Computed values

Formula; Symmetry; Case; Functional; Remark; Result
MgTiAuAg; F-43m; (110) surface, 6.8 Å film; r²SCAN; -; work function φ 4.1 eV
TlCuTiTe3; P21/m; (010) surface, 5.8 Å film; PET-OMat-S (machine-learned potential); -; surface energy γ 0.3 J m⁻²
La8CuSn2; P-1; (010) surface, 6.4 Å film; SG4; -; density of states N(E) averaged over approximately E_F ± 0.2 eV 1.010 states/eV per atom
Ca2Ag; I4/mmm; (100) surface, 3.7 Å film; MACE-MPA-0 (machine-learned potential); -; surface energy γ 0.6 J m⁻²
Mg2HgO3; C2/m; -; r2SCAN+D3(BJ); doubtful; computed electronic band gap 0.4 eV
CaAuIn2; Cmcm, #63; sodium atom occupying a calcium lattice site, 1 in 8; r2SCAN+SOC; doubtful: it includes the strain energy of another functional's geometry; substitutional energy 1.1 eV
Mg2ZnCdTeSe3; Cm, #8; -; WC; doubtful: it includes the strain energy of another functional's geometry; formation energy from the elements -0.8 eV per atom
Zr2Sn2S7Se; Pm; sheet, 2 layers; rVV10; -; computed smallest valence-to-conduction band gap at the same k-point 0.236 eV